Simulation summary

β1-divanadium hydride (11-1); DFT (r2SCAN); vacuum work function: 4.8 eV
Ag₂Br (010) (Cmcm); r²SCAN+rVV10; vacuum work function: 5.8 eV
V5S8 (C2/m); time-dependent r²SCAN; energy of the dominant peak in the electron energy-loss spectrum from time-dependent DFT: 22.1 eV
KGeNbO₅ (Pnma); hybrid DFT (HSE06); theoretical minimum direct band gap: 5.53 eV; theoretical SOC-corrected band gap: 5.23 eV
TaSc₄N₅ (I4/m); DFT (r2SCAN); smallest principal value of ħω_p: 4.73 eV; ωp,mid/ωp,max (principal values): 0.79; solar absorptance αs (flat surface): 42 %; T_vis (daylight, 200 nm thick film): 8 %; plasmonic quality factor −ε1/ε2 at 555 nm: 0.00; reflectance at 555 nm: 7 %
Mn₃P (I4mm); DFT (r2SCAN); maximum on-site magnetic moment: 3.37 Bohr magnetons; volume magnetization μ0M: 0.00 T; modulus of the electron spin polarization P(EF): 0.00 %; energy advantage of parallel spin alignment over the best alternative arrangement: -48 meV per magnetic atom
AlZrHfSi (001) (Amm2); DFT (PBEsol); surface energy: 2.1 J m⁻²
TiHf₅Ba₆O₁₈ (Cmmm); DFT (r2SCAN); shear modulus G: 110 GPa; elastic modulus: 272 GPa
WCrNi₂O₈ (101) (Pmmn); DFT (r2SCAN); surface energy: 0.6 J m⁻²
MoLaO₄ (C2/c); r²SCAN+U; shear modulus G: 55 GPa; elastic modulus: 144 GPa
InSbTe (Pnma); rev-vdW-DF2; density ρ: 5.98 g cm⁻³; formation energy with respect to competing phases: 22 meV per atom
Nd₂SrTe₄ (P2/m); r²SCAN+rVV10; volume per atom: 38 A^3/atom
Cu2HgSiTe4 (I-4); strained cells' stresses (r²SCAN); longitudinal modulus used as AMSET input: 84 GPa
V2CrMnSi (P212121); DFT (r2SCAN); maximum on-site magnetic moment: 2.73 Bohr magnetons; volume magnetization μ0M: 0.00 T; modulus of the electron spin polarization P(EF): 0.00 %
Sc3S4 (C2/m), (101) surface; DFT (r2SCAN); vacuum work function: 3.7 eV
InAl3As4 (P-43m); hybrid DFT (HSE06); enthalpy of formation: -0.5 eV/atom
Zr₂Sc (R-3m); DFT (r2SCAN); incompressibility: 78 GPa
C14 Os₂Pr; DFT (r2SCAN); incompressibility: 193 GPa
ZrScTe₃ (R3m); r²SCAN, from the Fermi surface; average plasma frequency: 2.56 eV
epsilon1-Cu3Ge (Pmmn); DFT (r2SCAN); root mean square Fermi velocity: 9.40 10⁵ m/s; plasma frequency for light polarized along a: 6.91 eV; intraband plasma frequency for b-axis polarisation: 7.69 eV; c-axis plasma energy ħω_p: 6.33 eV
NbZrBa₂O₆ (Fm-3m); DFT (r2SCAN); density ρ: 6.44 g cm⁻³; formation energy with respect to competing phases: 19 meV per atom; atomisation energy per atom: 6.66 eV/atom; density of states at the Fermi level: 0.23 per eV per atom
Tb3Al (Pm-3m); DFT (PBEsol); density ρ: 8.09 g cm⁻³; formation energy with respect to competing phases: 11 meV per atom; density of states at the Fermi level: 1.17 per eV per atom
scandium sesquiselenide (Sc₂Se₃) (Fddd); hybrid DFT (HSE06); magnetic moment: 0.0 μB per atom
LaY3BiTe3 (Pm-3m); DFT (r2SCAN); volume per atom: 31 A^3/atom